- H2 on O-precovered Ru(0001) (11.8 O/nm²), 1.02 nm² surface supercell: rev-vdW-DF2 (remark: a stray imaginary mode, so a lower structure may lie near) net Bader charge of the adsorbate 0.00 e, Δφ on adsorption -0.02 eV, largest harmonic frequency of the adsorbed species 4277 1/cm